| crystal | symmetry | case | functional | remark | result |
|---|---|---|---|---|---|
| hydroxylated m-HfO2(-111) with terminal and bridging OH coverages of 2.3 and 2.3 nm⁻² | - | Hf atom (in C6H17HfN3; bonded to 3 N and C, and to 2 O of the surface) of the adsorbed product of the step O-Hf(NMe2)3* + O → O-Hf(NMe2)2(NMeCH2)* + OH (earlier: Hf(NMe2)4 binds at O-H and loses NMe2 as HNMe2), surface coverage 0.76 nm⁻² | PBEsol ΔSCF on r2SCAN+rVV10 geometries | not checked against measurements; the product may have lower forms; less sure for a transition metal in a compound | core-level Hf 4f7/2 binding-energy shift (relative to Hf bonded to 4 N in gaseous Hf(NMe2)4) 0.35 eV |
| monoclinic zirconium dioxide | P21/c | aluminum incorporated on the zirconium sublattice complexed with chlorine incorporated on the oxygen sublattice, q = -1, S = 1/2, 3-fold coordinated O site with a mean Zr–O distance of 2.09 Å, approximate C1 symmetry | HSE06 | - | net spin on all the Al atoms 0.00 electrons; net spin on all the Cl atoms 0.01 electrons; net spin on all the O atoms 0.29 electrons; net spin on all the Zr atoms 0.70 electrons |
| α-cristobalite-type SiO2(101) with a surface NH2 concentration of 4.9 × 10¹⁸ m⁻² | - | Al atom (in C4H10AlO; bonded to O and C, and to 2 N of the surface) of the adsorbed product of the step N-H* + AlMe2(OiPr) → N-AlMe(OiPr)* + CH4, surface coverage 0.61 nm⁻² | r2SCAN ΔSCF on r2SCAN+rVV10 geometries | its lab check passed, but had no case like this; one of several forms of this termination; the surface is metastable, as it has a lower form; its calibration, in a metal, may not carry over; the product may have lower forms | core-level Al 2p3/2 binding energy (from the vacuum level of the adsorbate-free surface, calibrated to one measured line) 77.59 eV |
| c-indium(III) oxide | - | erbium incorporated on the indium sublattice, In(C2) site, q = +2 | r2SCAN + T-matrix | not checked against measurements; the defect's scattering is probably a little low; a charged defect's resonance can depend on the cell's size | lowest resonant phonon-scattering frequency (sharp or broad, from the scattering phase shifts) 3.9 THz |